First-principles data

| Compound | Space group | Functional | Result |
|---|---|---|---|
| CaAg2F8 | #124 | r²SCAN | bulk/shear modulus ratio 1.43; longitudinal sound velocity 3.56 km s⁻¹; transverse sound velocity 2.14 km s⁻¹; Debye sound velocity v_D 2.37 km s⁻¹; Debye temperature 286 K; theoretical minimum κ_L 0.72 W/m-K |
| Gd2TiO5 | P21/c | r²SCAN | single-crystal elastic constant C11 175 GPa; single-crystal elastic constant C12 126 GPa; single-crystal elastic constant C13 47.2 GPa; single-crystal elastic constant C22 251 GPa; single-crystal elastic constant C23 81.6 GPa; single-crystal elastic constant C33 160 GPa |
| dolomite CaMg(CO3)2 | R-3 | r²SCAN | O NQCC (absolute value) 7.64 MHz; highest nuclear quadrupole resonance frequency of oxygen 2.04 MHz |
| Mg7Zn2 | P-3m1 | r²SCAN | bandwidth of hyperbolic dispersion 0.00 eV; average imaginary part of the interband relative permittivity (800–2500 nm) 76 |
| BaRuZn3 | #221 | r²SCAN | enthalpy of formation -0.17 eV atom⁻¹ |
| ScPtSi3 | #65 | r²SCAN | ratio of absorption cross-section to particle volume for a small sphere suspended in water at wavelengths of 400 to 700 nm 12 μm²/μm³; ratio of absorption cross-section to particle volume for a small sphere suspended in water at wavelengths of 700 to 1350 nm 5.7 μm²/μm³ |
| Zr3Zn2Ga4 | #12 | r²SCAN | single-crystal elastic constant C46 6.6 GPa |
| La6RhZn2 | #189 | r²SCAN | saturation magnetization 0.015 T; spin polarization at the Fermi level -14 % |
| Cu2Al | #63 | r²SCAN | bandwidth of hyperbolic dispersion 0.00 eV; average imaginary part of the interband relative permittivity (800–2500 nm) 15 |
| V2WRu9 | #160 | r²SCAN | 3d-projected local density of states at the Fermi level per eV per vanadium atom 1.10; 5d-projected local density of states at the Fermi level per eV per tungsten atom 0.62; 4d-projected local density of states at the Fermi level per eV per ruthenium atom 0.97 |
| Y2W2O9 | #14 | r2SCAN + spin-orbit coupling | valence-band spin splitting 0.00 meV; valence-band spin-splitting constant 0.00 eV Å; energy separation of the spin-split conduction bands 0.00 meV; conduction band spin splitting parameter α_c 0.00 eV Å |
| La4FeGa | P-1 | r²SCAN | magnetic moment 0.00 μ_B/atom |